GeMoO2 (R-3m, no. 166), -2% uniaxial strain along [11-20]
functional: DFT-HSE06
remark: doubtful
density of states within about 0.2 eV of the Fermi level: 0.279 states/eV per atom

GdPt5Al2 (I4/mmm)
functional: optB86b-vdW+U
density of states within about 0.2 eV of the Fermi level: 0.237 states/eV per atom
spin polarisation near the Fermi level: -3.25 %
largest spin moment on one atom: 6.878 μB

Ir2Si3Ti3 (P-62m, no. 189)
functional: DFT-HSE06
density of states within about 0.2 eV of the Fermi level: 0.534 states/eV per atom

CN2Nb3Ta3 (P3m1, no. 156)
functional: LDA (VWN)
density of states within about 0.2 eV of the Fermi level: 0.418 states/eV per atom

Hf3Rh2Cu (P4/mmm), on the lattice of Hf3Co2Cu
functional: DFT-HSE06
density of states within about 0.2 eV of the Fermi level: 0.558 states/eV per atom

CaIr4Y (F-43m, no. 216)
functional: DFT-PBEsol
density of states within about 0.2 eV of the Fermi level: 0.900 states/eV per atom
shear modulus (Hill average): 81.09 GPa
Young's modulus (Hill average): 214.6 GPa
elastic constant C11: 286.2 GPa
elastic constant C12: 160.5 GPa
elastic constant C44: 96.17 GPa

Al4FeMn3 (P4/mmm, no. 123)
functional: DFT-r2SCAN
remark: doubtful: it relaxed to a cell whose proportions differ from the given one's by over 8%
density of states within about 0.2 eV of the Fermi level: 0.554 states/eV per atom
spin polarisation near the Fermi level: -48.69 %
largest spin moment on one atom: 2.862 μB

MoPbY (P4/nmm, no. 129)
functional: rMS-RPBEl
density of states within about 0.2 eV of the Fermi level: 1.062 states/eV per atom

BaN3Tc (Cmcm, no. 63)
functional: MS-PBEl
remark: doubtful: the average over energy may be far from the value at the Fermi level itself, and can even change the other way
density of states within about 0.2 eV of the Fermi level: 0.342 states/eV per atom

VTa2NbC4 (Cmmm)
functional: optPBE-vdW
density of states within about 0.2 eV of the Fermi level: 0.403 states/eV per atom

CGe2Sn3 (I-4m2, no. 119)
functional: DFT-r2SCAN
density of states within about 0.2 eV of the Fermi level: 0.102 states/eV per atom

CaZn3Ge (P4mm)
functional: DFT-r2SCAN
density of states within about 0.2 eV of the Fermi level: 0.224 states/eV per atom
Drude plasma energy (mean over directions): 5.420 eV
Drude plasma energy (in the basal plane): 5.538 eV
Drude plasma energy (along c): 5.177 eV
resistivity times mean free path, ρλ (mean over directions): 16.55 10⁻¹⁶ Ω m²
resistivity times mean free path, ρλ (in the basal plane): 15.29 10⁻¹⁶ Ω m²